Simulation summary

When gaseous NiF(dmap)⁻ (doublet, anion of: (1-dimethylamino-2-propoxo)fluoronickel) is calculated with ωB97X-D3(BJ), the Ni-F distance is 1.888 Å, the Ni-O distance is 1.942 Å, the Ni-N distance is 2.142 Å, the F-Ni-N angle is 103 degrees, the F-Ni-O angle is 171 degrees and the N-Ni-O angle is 86 degrees.